Simulation summary

r2SCAN+U predicts that Cs$_{7}$Co$_{4}$F$_{15}$ (P2$_{1}$/c) has a nearest neighbours (Co–F) of 1.98 Å and a nearest neighbours (Cs–F) of 2.92 Å. r2SCAN predicts that Nb$_{2}$N (diniobium nitride) (Pnnm) has a nearest neighbours (Nb–N) of 2.16 Å. r2SCAN gives Mo2PdPt3 (Pmm2) a nearest neighbours (Pd–Pt) of 2.70 Å, a nearest neighbours (Pt–Pt) of 2.73 Å, a nearest neighbours (Mo–Pt) of 2.75 Å and a nearest neighbours (Mo–Mo) of 2.76 Å. r2SCAN predicts that SrPt2InSb (P21/m) has a nearest neighbours (Pt–Sb) of 2.61 Å, a nearest neighbours (Pt–In) of 2.73 Å and a nearest neighbours (Sr–Pt) of 3.20 Å.